Simulation summary

compound & symmetry & system & expt. & method & remark & result \\
\hline
moissanite-6H (SiC) & - & - & band gap 2.86 eV (6H, 300 K) & GW (G0W0 from r2SCAN) & - & calculated band gap 3.09 eV \\
tetragonal zircon BiVO₄ & I4₁/amd & - & - & r2SCAN meta-GGA & - & energy of formation -2.15 eV/atom \\
Pd₅Al₇ & I4mm & - & - & DFT (PBEsol) & - & energy of formation -0.66 eV/atom \\
Y₂ScPt₆Pd₃ & C2/m & +0.75% biaxial strain parallel to (010) & - & PET-MAD-S 1.6 (machine-learned potential) & without LO-TO splitting & top optical phonon 210 cm-1 \\
ordered RbLiTe₀.₅Se₀.₅ & Imma & +2% [001] uniaxial strain & - & DFT (PBEsol) & - & static permittivity 9.0 \\
tetragonal PtO & - & - & - & DFT (PBEsol) & - & elastic Debye temperature 247.4 K \\
Sc₂MnNiAu₈ & I4/mmm & - & - & LDA (VWN) & - & net moment 0.31 μB/atom \\
PbAg₂SiSTe₃ & Cm & - & - & r2SCAN+rVV10 & - & mean electron mass 0.46 m_e \\
CuAu-type CuInTe₂ & - & - & CuInTe2 (chalcopyrite, I-42d): thermal conductivity 4.9 W/(m K) (300 K) & DFT (PBEsol) & - & lowest optical phonon at the zone centre (negative if imaginary) 44.84 cm⁻¹; mean lattice thermal conductivity at 300 K 8.815 W/(m K); lattice thermal conductivity across the c axis at 300 K 9.296 W/(m K); lattice thermal conductivity along the c axis at 300 K 7.852 W/(m K); mean lattice thermal conductivity at 300 K with a single isotope of each element 8.957 W/(m K) \\
HfV₃C₂N₂ & Pmmm & - & - & optB86b-vdW & - & density of states within about 0.2 eV of the Fermi level 0.595 states/eV per atom \\
Ta₃TiCN₃ & P4mm & - & - & r2SCAN meta-GGA & - & density 12.73 g/cm³; mean distance to the nearest neighbour 2.150 Å; lattice constant a 3.096 Å; lattice constant c 8.773 Å; mean distance from the Ta site to its 6 nearest neighbours 2.194 Å \\
vacancy-ordered double perovskite Cs₂SnBr₆ & - & - & - & r2SCAN meta-GGA & - & static permittivity 5.9 \\
ordered In₀.₂₅Ga₀.₂₅Al₀.₅P & Pmm2 & - & - & HSE06 hybrid DFT & - & calculated smallest direct gap 2.328 eV \\
Y₂VCu₃ & R3̄m & - & - & r2SCAN meta-GGA & - & energy of formation -0.05 eV/atom \\
ordered Rb₀.₅K₀.₅Sr₀.₇₅Ca₀.₂₅As & Fmm2 & - & - & MACE-MPA-0+D3(BJ) (machine-learned potential) & - & shear modulus (Hill average) 8.73 GPa; Young's modulus (Hill average) 23.10 GPa; Poisson's ratio (Hill average) 0.323; longitudinal speed of sound in a polycrystal 3.170 km/s; transverse speed of sound in a polycrystal 1.620 km/s; elastic Debye temperature 164.5 K \\
AlCoB & P4/nmm & - & - & PET-OMat-S (machine-learned potential) & without LO-TO splitting & top optical phonon 572 cm-1 \\